Calculated properties

Sr2CaAu2 (P4/mbm), (100)-oriented surface, 12.1 Å thick film; DFT (PBEsol); mean distance to the nearest neighbour: 3.019 Å; distance between the film's outermost nuclei: 10.92 Å; shortest distance between two atoms: 2.828 Å
La2FeCoCGe2 (Cm), (010)-oriented surface, 4.0 Å thick film; DFT (PBEsol); mean distance to the nearest neighbour: 2.141 Å; distance between the film's outermost nuclei: 2.746 Å; shortest distance between two atoms: 1.715 Å
NbGe, (001)-cut slab, ca. 10 Å thick, outermost niobium exchanged for tantalum; DFT (PBEsol); mean distance to the nearest neighbour: 2.628 Å; height between the outermost atoms: 8.581 Å; distance from a replaced site to the nearest atom of the rest of the film: 2.600 Å
CaRhSi (P4/nmm), (100)-oriented surface, 8.2 Å thick film; DFT (PBEsol); mean distance to the nearest neighbour: 2.522 Å; distance between the film's outermost nuclei: 6.754 Å; shortest distance between two atoms: 2.319 Å